First-principles data

compound  space group  case  functional  IP [eV]
YSeH  P-6m2  (11-20) surface, 7.6 Å film  PW91  5.1